First-principles data

Q: What does r²SCAN give for orthorhombic Ba5Nb2O10(001) surface [Cmc21, orthorhombic] (terminated by a half layer of O, with Ba and O beneath and, on the other side, terminated by a half layer of O, with Ba and 2 O beneath)?
A: The mean surface energy is 0.54 J/m² and the mean tensile surface stress averaged over directions is 0.2 N/m.

Task: estimate the r²SCAN with HSE06 band edges result for Cd vacancy in stannite Cu2CdGeSe4 [I-42m] (in the growth that favours it most) (remark: further charges may be stable).
Answer: formation energy with Fermi level in mid gap 1.12 eV